Computed values

## (10-10) hexagonal Laves phase zirconium dialuminide surface, slab thickness = 13.7 Å
GGA-PBE results
mean distance to the nearest neighbour: 2.758 Å
distance between the film's outermost nuclei: 12.68 Å
shortest distance between two atoms: 2.486 Å

## (100) SrPdZnSi2 surface (I-4m2, tetragonal), slab thickness = 4.3 Å
GGA-PBE results
mean distance to the nearest neighbour: 2.530 Å
distance between the film's outermost nuclei: 3.018 Å
shortest distance between two atoms: 2.346 Å

## FeB-type TiSi (Pnma), (100) surface, 13.1 Å film
GGA-PBE results
mean distance to the nearest neighbour: 2.468 Å
distance between the film's outermost nuclei: 11.42 Å
shortest distance between two atoms: 2.381 Å

## (11-20) ZnAl3C3 surface (R3m, rhombohedral), slab thickness = 5.1 Å
GGA-PBEsol results
mean distance to the nearest neighbour: 1.892 Å
distance between the film's outermost nuclei: 3.582 Å
shortest distance between two atoms: 1.613 Å